First-principles data

With r2SCAN+rVV10, we obtain for chalcopyrite CdSiSb2(110) surface an ionisation energy of 4.93 eV. Calculations on trigonal Bi2 Mg2 Sr1 (P-3m1) with r2SCAN yield a lowest formation energy of an AB + BA antisite defect pair of 2.20 eV. With r2SCAN, we obtain for SrYAl3O7 (Cmm2) a net magnetization of 0.00 μB per atom. With r2SCAN, we obtain for an isolated Sn solute atom in monoclinic C3 Nb2 Ti1 (C2/m) a heat of solution of tin on the carbon sublattice of 7.07 eV, a solution energy of Sn on the C site at saturation of 7.07 eV and a relaxation volume of Sn on the C site of 19.0 Å3.